DFT results

glassy TiO₂, reaction Ti-O + CH3OH → Ti-OCH3 + H-O of one molecule with one Ti-O bond, at a typical 1.96 Å bond making Ti–O–Ti angles of 99° and 102°, target Ti bonded to 6 O, leaving O to 3 Ti / transition-state theory on r²SCAN+rVV10 (remark: not checked against measurements; a learned potential made the glass; other bonds change too; may be several orders of magnitude too high; the search is unsure in glasses with a metal; includes the molecule's move from another atom, where it may react more easily; rough, as the saddle's unstable mode wasn't resolved; the attacked bond doesn't fully break; no tunnelling or back reaction) / log10 of the first-order rate constant in s⁻¹ at 25 °C for a molecule adjacent to the bond: -50.6
AlN(0001) surface with three F atoms per four surface Al atoms, surface Al atom (bonded to F and 3 N; 1.7 Å below the adsorbate-free surface's top heavy atom; one of 2 alike) beside intact adsorbed TiCl4, adsorbed at an areal density of 1.00/nm² / HSE06 ΔSCF on r²SCAN+rVV10 geometries (remark: its lab check passed, but had no case like this; the slab has an unscreened polarization field; the slab's own field lowers the top's lines by roughly 0.55 eV against the substrate's; a bond of the surface opens) / Al 2p3/2 binding energy shift relative to the substrate peak: -0.29 eV
non-crystalline In-Zn oxide of metal composition In:Zn = 1:5, Zn atom (neighbours O at 1.90, 1.93 and 2.01 Å; H at 1.82 Å; nearest metal Zn at 2.85 Å; 1.82 Å from the defect) at an O vacancy holding one H (charge +1; as H on metal; the missing O was bonded to 2 In and 2 Zn; nearest metals Zn at 2.0 Å, In at 2.2 Å, Zn at 2.3 Å, In at 2.4 Å and In at 2.8 Å) / HSE06 ΔSCF on r²SCAN geometries (remark: not checked against measurements; a learned potential made the glass; without the cell's charged background, about 0.2 eV higher per unit of positive charge) / Zn 2p binding energy relative to the average for zinc in the defect-free film: -0.08 eV
CH₃N(CH₃)CH₂CH₂(ads) → CH₃N(CH₃)CHCH₂(ads) + H(ads) on Al-terminated Ni₂Al₃(101̄1) / r²SCAN+rVV10//rev-vdW-DF2 (remark: the same calculation in rev-vdW-DF2 missed its lab check; the barrier may be too low, as DFT didn't follow the whole path) / intrinsic activation energy of the surface step, from the adsorbed reactant: 1.44 eV
wurtzite ZnO, Cu at the Zn position neighboring Li at the Zn position, charge -1, spin 1/2, about Cs symmetry, nucleus: Zn with 4 O at 1.94 to 1.99 Å, 3.13 Å from the atom with the most spin, mean of 2 alike / r²SCAN on HSE06 geometries / ⁶⁷Zn electric quadrupole coupling e²qQ/h: -7.17 MHz / site spin magnetisation (Voronoi-cell integration): 0.003 electrons
reaction SiH₃CH₃* → SiH₂CH₃* + H* on Si-terminated PtSi(011) (axes b < a < c) precovered with 17.7 Pt per nm², 1.58 nm² surface supercell / harmonic transition-state theory on rev-vdW-DF2 (remark: this method missed its lab check on clean surfaces' barriers; no saddle was found on the path) / log10 γ at 300 °C, γ = reaction probability per gas-surface collision: 0.0
non-crystalline Si₂N₂O with functional groups at areal densities of 1.7 nm⁻² (NH₂), 3.4 nm⁻² (OH) and 3.4 nm⁻² (NH), etch step (*NH)2(*O)Si(OH) + HCl(g) → (*NH)2(*O)SiCl + H2O(g) (HCl replacing OH), 1.18 nm² slab cell, reaction at the Si with starting bonds of 1.62 and 1.66 Å to O and 1.70 and 1.73 Å to N, of which the 1.62 Å one is cleaved / transition-state theory on HSE06-D3(BJ)//r²SCAN+rVV10 (remark: r2SCAN+rVV10 missed its lab check on barriers; a proton is already shared or passed in the adsorbed state; its edge-sharing tetrahedra may be unusually reactive; one patch of a glass that a learned potential made; one site of one small amorphous model; the surface is metastable, as it has a lower form) / log10 of the elementary-step rate constant in s⁻¹ from the adsorbed state at T = 25 °C: -16.3 / log10 of the elementary-step rate constant in s⁻¹ from the adsorbed state at T = 250 °C: -3.7 / log10 of the elementary-step rate constant in s⁻¹ from the adsorbed state at T = 600 °C: 3.1
γ-InSe (R3m) with As on 3.12% of the Se sites (5.3×10²⁰ cm⁻³), bulk layered crystal, periodic array of neutral dopants, site beside 3 In (in its layer's lower half, along z), at the undoped r2SCAN+rVV10 lattice, site symmetry 3m, no spin-orbit coupling / TASK on r²SCAN+rVV10 geometries (remark: the same calculation in HSE06 missed its lab check; another form is close in energy, and other methods may prefer it) / computed change in Eg with doping (host-like valence edge to host-like conduction edge): -0.094 eV
zincblende GaP in F4̄3m, Sb at the Ga position, charge -1, spin 1/2, about C3v symmetry, nucleus: P with 3 Ga at 2.32 to 2.35 Å and 1 Sb at 2.59 Å, 2.59 Å from the atom with the most spin, mean of 3 alike / HSE06 (remark: the isotropic part lacks core polarization) / A_iso(³¹P): 9.75 MHz / dipolar ³¹P hyperfine coupling T (A∥ = A_iso + 2T): 18.7 MHz
V_O near the SiO₂/Si(110) interface, d = 4.3 Å from interface 1 into a-SiO₂, local coordination 2 × Si / TASK (remark: one site in one model; the same calculation in HSE06 missed its lab check) / effective correlation energy U for defect charge q = +1: -2.44 eV
hydroxylated (1̄11) surface of monoclinic HfO₂ with 2.3 terminal and 2.3 bridging OH groups per nm², surface O atom (bonded to H and Hf, and to Ga of the adsorbate; 0.1 Å above the adsorbate-free surface's top heavy atom) beside the adsorbed product of the step O-GaEt2* + H2O → O-GaEt(OH)* + C2H6 (earlier: GaEt3 binds at O-H and loses Et as C2H6), adsorbed at an areal density of 0.76/nm² / r²SCAN+rVV10 (remark: the product may have lower forms) / internuclear distance of the oxygen-hydrogen bond: 0.97 Å / internuclear distance of the oxygen-hafnium bond: 2.20 Å / O–Ga bond length to the adsorbate: 1.93 Å
non-crystalline In-Zn oxide of metal composition In:Zn = 1:2, O atom (bonded to 1 In and 3 Zn; 3.76 Å from the defect) at an O vacancy (charge 0; the missing O was bonded to 1 In and 3 Zn; nearest metals Zn at 1.7 Å, Zn at 1.8 Å, In at 2.2 Å, Zn at 2.7 Å and In at 3.0 Å) / r2SCAN (remark: not checked against measurements; a learned potential made the glass; it may ionize in a larger cell; includes a lasting rearrangement of the glass; with the core hole its sign may differ) / O 1s BE shift (initial state only) vs. mean O BE of the defect-free film: 0.20 eV / O 1s binding energy shift without final-state effects, relative to the same atom in the absence of the defect: -0.01 eV
transition state of O penetration into the stepped Rh(211) surface, adsorbed oxygen at 5.6 atoms per nm² (4 per cell), only the most loosely bound atom going subsurface, between its most favorable sites on the surface and at most 2.15 Å below it / rev-vdW-DF2 / maximum displacement d_max of any host atom in response to all O in the supercell: 0.99 Å / energy needed to deform the host lattice to accommodate all O atoms in the cell: 2.21 eV
intermediate in the aqueous cleavage of the Si-Si bond of SiH-Si at a corner of a ten-atom cage cut from silicon and capped with H, as on a (111) face (a cluster model of silicon) by F⁻ with NH4⁺, 3 further explicit waters, etchant at 1 mol/L, its parts already together, direct path with no adduct; at this point: with the bond broken and a new group on the center / ωB97M-V/SMD//B3LYP-D4 / bond order (Wiberg) of the Si–Si linkage to the departing fragment: 0.05 / IAO net charge q(Si) of the central atom: 0.71 e / partial charge on the leaving silicon from intrinsic atomic orbital analysis: -0.24 e / Wiberg bond order of the new Si–F bond: 0.55
amorphous phase of In-Ga-Zn-O with 3:2:1 cation stoichiometry, O atom (neighbours In at 2.02 Å (which has 4 O), In at 2.09 Å (5 O), In at 2.16 Å (5 O); 2.61 Å from the defect) at an O vacancy (charge 0; the missing O was bonded to 1 In, 1 Ga and 1 Zn; nearest metals Zn at 1.6 Å, Ga at 1.6 Å, In at 2.2 Å, Ga at 3.2 Å and Ga at 3.7 Å) / r²SCAN with a full core hole (remark: such values missed their lab check; a learned potential made the glass) / E_onset(with defect) − E_onset(without defect) for the same atom's O K-edge absorption: -0.41 eV / centre-of-gravity shift of the O K-edge absorption spectrum with respect to the same atom in the defect-free cell: -0.03 eV
W(CO)6 adsorbed on a free monolayer of MoS2, with one top S in 16 missing, coverage 0.72 per nm², reacted: split into WC5O5 (unbound) and CO (on Mo), 1 W-C bond opened and 1 W-O bond formed / r²SCAN+rVV10 (remark: not checked against measurements; other products may be lower) / energy change on reactive adsorption of the gas-phase molecule (negative if exothermic): -0.85 eV